Computed values

formula; symmetry; system; method; remark; highest-frequency Γ mode without LO–TO splitting [1/cm]
InB3N2As2; P3m1; -; r2SCAN; without LO-TO splitting; 948
TiNbRu₂; P4/mmm; -; HSE12; without LO-TO splitting; 274
YCo₂Ge₂; I4/mmm; +3% (001) biaxial strain; AM05; without LO-TO splitting; 291
Sc₂Ga₃N₅; Imm2; lattice parameters set to Sc₂Al₃N₅ values; PBEsol; without LO-TO splitting; 717
Pt3Al; Pm-3m; -1.6% biaxial strain in the (110) plane; HISS+SOC; without LO-TO splitting; 243
MgAgCl₃; R-3; -; PET-OMAD-S+D3(BJ) (machine-learned potential); without LO-TO splitting; 306
SrMgHgN2; I4mm; -; PBEsol; without LO-TO splitting; 658
Hf₂MoIn; P4/mmm; external pressure of 4 GPa; PBEsol; without LO-TO splitting; 203
Sc₃InAlN₅; R3m; -; PBEsol; without LO-TO splitting; 680
Sc₂InYN₄; P2/m; -; PBEsol; without LO-TO splitting; 611
GeSiC; Imm2; +3% uniaxial strain along [100]; PET-OMAD-S (machine-learned potential); without LO-TO splitting; 650
InAlGa₂TeSe₃; Cm; +1.6% (100) biaxial strain; rVV10; without LO-TO splitting; 344
RuAgO₄; I-4; -; MACE-MPA-0 (machine-learned potential); without LO-TO splitting; 756
TiSi2-type titanium digermanide; -; +2% (100) biaxial strain; HSE06; without LO-TO splitting; 288
GeSi₈C; R3m; -; PET-OMat-S (machine-learned potential); without LO-TO splitting; 728
Pb₂Mg₂S₃Se; R-3m; lattice parameters set to Pb₂Cd₂S₃Se values; PBEsol; without LO-TO splitting; 303
Mg₃CdO₄; P3m1; -; r2SCAN; without LO-TO splitting; 667
Co₆SiGe₂; P-62m; -; PBEsol; without LO-TO splitting; 393
ZnCu₄S₄Te; I-4; -; PBEsol; without LO-TO splitting; 337
YInOSe₂; P4/nmm; -; PBEsol; without LO-TO splitting; 488
Cs₂K₂ZnP₂; R-3m; -; HSE06; without LO-TO splitting; 405
Cd₃MgSe₄; I-42m; -; PET-OMAD-S (machine-learned potential); without LO-TO splitting; 273
CsAcTeSe; R3m; uniaxially strained by +0.5% along [11-20]; r2SCAN; without LO-TO splitting; 131
MgSiSb₂; Pna2₁; -; r2SCAN; without LO-TO splitting; 348